the reaction Mo(N(CH3)2)4* → Mo(N(CH3)2)3* + N(CH3)2* on Mo(110) precovered with 3.4 C2H5 per nm², 1.75 nm² cell; rev-vdW-DF2 (remark: this method missed its lab check on clean surfaces' barriers); activation barrier from the adsorbed reactant: 0.49 eV; energy of the transition state relative to the gas-phase reactant: -1.86 eV; energy of the transition state less that on the clean surface, both relative to the gas: 2.10 eV
amorphous In-Ga-Zn oxide (In:Ga:Zn = 2:1:1), O atom (bonded to 2 In and 1 Ga; to 3 In and 1 Ga without the defect; 3.20 Å from the defect) at interstitial H (charge -1; as a hydroxyl; nearest metals Ga at 2.5 Å, Ga at 2.6 Å, In at 2.8 Å, Ga at 3.1 Å and Ga at 3.1 Å); r2SCAN (remark: not checked against measurements; a learned potential made the glass; it may ionize in a larger cell; metals trap two of the electrons, and in HSE06 such forms are almost never as stable as charge +1; includes a lasting rearrangement of the glass; without the cell's charged background, about 0.2 eV higher per unit of positive charge; with the core hole its sign may differ); initial-state O 1s binding-energy shift (relative to its element's mean in the defect-free film): -0.42 eV; initial-state O 1s binding-energy shift (relative to the same atom without the defect): -0.23 eV
TaP (space group I41md), free-standing 2.28 nm thick (001) film, 16 atomic layers, unlike faces with the top one Ta-terminated; PBEsol on rescaled r2SCAN geometries (remark: this method missed its lab check on elements' work functions); work function (mean of the top and bottom faces): 4.93 eV
cobalt metal (Co) (space group P63/mmc), free-standing 1.05 nm diameter [0001] nanowire, 33-atom repeat unit; PBEsol (remark: a lower magnetic state may have been missed); largest atomic magnetic moment: 2.04 μB; lowest atomic magnetic moment (negative if opposed to the largest): 1.56 μB; net sum of the atomic magnetic moments (per 33-atom cell): 57.18 μB
diarsenic triselenide (As2Se3) (space group C2/m), Cr(i) center, growth conditions chosen to minimise the dopant's formation energy, Cr chemical potential -1.87 eV referenced to the element; r2SCAN+rVV10 with HSE06 band edges (remark: a lower state may be missing; not checked against measurements); formation energy with Fermi level in mid gap: 1.85 eV
amorphous-phase In2O3, O atom (bonded to 4 In; 3.79 Å from the defect) at an O vacancy holding two H (charge 0; as two H on metals; the missing O was bonded to 4 In; nearest metals In at 1.8 Å, In at 2.4 Å, In at 2.5 Å, In at 3.1 Å and In at 3.7 Å); r2SCAN (remark: such values missed their lab check; a learned potential made the glass); quadrupole coupling C_Q of ¹⁷O: -2.71 MHz; field-gradient asymmetry η: 0.37
single W-for-Al substitution 2.1 Å under the mixed Al–Ni termination of NiAl(110); rev-vdW-DF2; height of W above the clean surface's top atoms: -2.05 Å; displacement of W from the lattice site: 0.08 Å; distance from W to the nearest Ni: 2.41 Å; distance from W to the nearest Al: 2.91 Å; Bader charge of W: 0.37 e; largest displacement of a host atom: 0.07 Å
breaking of the P–O linkage by HF in water for phosphosilicate glass modeled as the PO(OH)2-OPO(OH)2 cluster, extra explicit waters: 3, etchant: 1 M, mechanism: associative; ωB97M-V/SMD//B3LYP-D4 (remark: this method missed its lab check; in ωB97M-V/SMD it lies below a neighboring minimum, so is no barrier from that side); Gibbs energy of the second transition state relative to the separated reactants (H transfer, 25 °C): 33.3 kJ/mol
zinc blende Al0.67Sc0.33N with Ca on 12.5% of the cation sites and compensating vacancies on 4.17% of the N sites, stress-free, one quasi-random Al26Sc16Ca6N46 cell; LDA (remark: not checked against measurements); lattice constant a: 4.592 Å
the reaction AlHI* → AlI* + H* on Al-terminated Al3Ta(110); optB88-vdW//rev-vdW-DF2 (remark: the same calculation in rev-vdW-DF2 missed its lab check; the top lies below the separated reactants or products); activation barrier from the adsorbed reactant: 0.51 eV
amorphous silicon oxycarbide with 9% C and no H (modelled as Si42C10O64), reaction Si-C + NH3 → Si-NH2 + H-C of one molecule with one Si-C bond, at one 1.94 Å bond picked for a low transition state, with the attacked Si bonded to 3 O and 1 C, and the leaving C to 4 Si at angles of 106°, 110° and 114° to the bond; r2SCAN+rVV10 (remark: not checked against measurements; the glass is a bond-switching model); energy of the molecule beside the bond before it reacts (relative to the free gas and the empty glass): -0.75 eV
Si–C scission (cluster: Si(OSiH3)(OH)2-CH3, model for: low-k OSG, etchant: HF, solvent: water), extra explicit waters: 3, etchant: 1 M, mechanism: associative; ωB97M-V/C-PCM//B3LYP-D4 (remark: this method missed its lab check; the change with temperature is unreliable); log10 of the Eyring rate per bond in s⁻¹ (80 °C, 1 mol/L of etchant): -13.8